With BLYP, we obtain for HfGeTiSiO8 in I-4m2, no. 119 (remark: doubtful: the gap is so narrow that the bands may be crossed or inverted) a calculated direct band gap of 0.112 eV. Calculations on ZnCdS2 in R3m, no. 160 with HSE06@PBE yield a calculated direct band gap of 2.235 eV. With DFT-r2SCAN, we obtain for TiZr2HfO8 in Pm, no. 6 (under biaxial strain of +1.5% in the (001) plane) a calculated direct band gap of 3.952 eV. Calculations on AlScN2 in P3m1, no. 156 with GW (G0W0@PBE) yield a calculated direct band gap of 4.497 eV. Calculations on MgH4As2O8 in P-1, no. 2 with HSE06@PBE yield a calculated direct band gap of 5.457 eV. With HSE06@PBE, we obtain for NaLiTa2O6 in R32 (+1.5% uniaxial strain along [1-100]) a calculated direct band gap of 4.782 eV. Calculations on SnPbBr2I2 in R3m, no. 160 with rev-vdW-DF2 yield a calculated direct band gap of 2.037 eV. Calculations on a sheet of WSeTe (-0.5% biaxial strain in its plane) with DFT-HSE06 yield a calculated direct band gap of 2.068 eV. Calculations on SnHfS2Se2 in P3m1, no. 156 (under biaxial strain of -2.4% in the (0001) plane) with GW (G0W0@LDA) yield a calculated direct band gap of 1.601 eV. Calculations on GeSiO4 in Cmmm, no. 65 (uniaxial strain ε = +3% along [010]) with DFT-PBEsol yield a calculated direct band gap of 2.778 eV. Calculations on Ga2AlBP4 in Pm with HSE06@PBE yield a calculated direct band gap of 1.526 eV. With DFT (LDA), we obtain for Zn3CdSe2Te2 in Pm, no. 6 (at 1.5 GPa) a calculated direct band gap of 0.667 eV.